Calculated properties

chalcopyrite CuGaSe2, +1% biaxial strain parallel to (100), zero out-of-plane strain by HSE06 hybrid DFT → mean NN distance 2.446 angstrom, shortest Ga–neighbor distance in the first coordination shell 2.442 angstrom, first-shell Ga bond distance (max.) 2.443 angstrom
HfTaNb [Imma], on the lattice of HfTaW by r2SCAN meta-GGA → mean NN distance 2.852 angstrom, mean bond length between the Nb site and its 6 nearest neighbours 2.702 angstrom